When Fe2Ni2N (P4/mmm) is calculated with r2SCAN, the self-consistent anisotropy field in r2SCAN is 2.4 T, the self-consistent magnetic hardness κ in r2SCAN is 0.90, the self-consistent bound on the energy product in r2SCAN is 445 kJ/m³ and the magnetisation μ0M in r2SCAN is 1.50 T.

When L10 CoPt is calculated with r2SCAN, the self-consistent anisotropy field in r2SCAN is 9.4 T, the self-consistent magnetic hardness κ in r2SCAN is 2.10, the self-consistent bound on the energy product in r2SCAN is 227 kJ/m³ and the magnetisation μ0M in r2SCAN is 1.07 T.

We ran r2SCAN on Mn2FeSb2 (Ibam) and found that its self-consistent anisotropy field in r2SCAN is 0.8 T, its self-consistent magnetic hardness κ in r2SCAN is 0.77, its self-consistent bound on the energy product in r2SCAN is 93 kJ/m³ and its magnetisation μ0M in r2SCAN is 0.68 T.

When Fe5RhN4 (P-4m2) is calculated with r2SCAN, the self-consistent anisotropy field in r2SCAN is -9.4 T, the self-consistent magnetic hardness κ in r2SCAN is 0.00, the self-consistent bound on the energy product in r2SCAN is 0 kJ/m³ and the magnetisation μ0M in r2SCAN is 0.38 T.

We ran r2SCAN on YCo4Ni (P6/mmm, hexagonal) and found that its self-consistent anisotropy field in r2SCAN is 12.6 T, its self-consistent magnetic hardness κ in r2SCAN is 2.55, its self-consistent bound on the energy product in r2SCAN is 186 kJ/m³ and its magnetisation μ0M in r2SCAN is 0.97 T.

We ran r2SCAN on Ta2Fe3Co (P63/mmc) and found that its self-consistent anisotropy field in r2SCAN is 16.2 T, its self-consistent magnetic hardness κ in r2SCAN is 2.61, its self-consistent bound on the energy product in r2SCAN is 283 kJ/m³ and its magnetisation μ0M in r2SCAN is 1.19 T.